Simulation summary

| compound | system | functional | remark | shortest distance from the molecule's Cl to the surface's W [Å] | shortest distance from the molecule's Hf to the surface's W [Å] | height of the precursor's Hf above the undisturbed layer's top heavy atom [Å] | net Bader charge of the adsorbed molecule [e] |
|---|---|---|---|---|---|---|---|
| bare W(110) | trichloro(cyclopentadienyl)hafnium adsorbed on a full inhibitor layer of aniline (bound by aniline → C6H6N* + ½ H2; 2.0 per nm²), 1.48 nm² cell | r2SCAN+rVV10 | the adsorbed precursor has a lower state, perhaps behind a barrier | 2.51 | 2.95 | 0.1 | -0.70 |